Within SevenNet-0 (machine-learned potential), Cs3SeO4F [P-43m] is found to have a polycrystalline longitudinal sound velocity of 2.836 km/s, a polycrystalline transverse sound velocity of 1.496 km/s and a Debye temperature derived from elastic moduli of 168.9 K.
BiGaZn$_2$O$_6$ [R3] was studied in SevenNet-0 (machine-learned potential), where its shear modulus (VRH average) equals 48.50 GPa, its E$_{VRH}$ equals 131.4 GPa, its elastic constant C$_{11}$ equals 244.4 GPa, its elastic constant C$_{12}$ equals 135.5 GPa, its elastic constant C$_{13}$ equals 101.6 GPa and its elastic constant C$_{33}$ equals 203.4 GPa.
Within WC, ScSbO$_4$ [Cmmm] ((010) plane strained biaxially by -2%) is found to have an energy difference ΔE with respect to the unstrained lattice of 18.05 meV per atom and an average in-plane stress (tensile positive) of -12.50 GPa.
ZnNiIrBa [R3m] was studied in PBEsol, where its volume per atom equals 21.2 Å^3/atom.